Formula, Space group, Method, Heat of formation [eV per atom]
ZrGe3, Cmcm, r2SCAN, -0.37
Ga2SeS, #150, optB86b-vdW, -0.60
ZrTe2, #164, r2SCAN, -0.95
Cu2InO4, I41/a, r2SCAN+U+rVV10, -1.14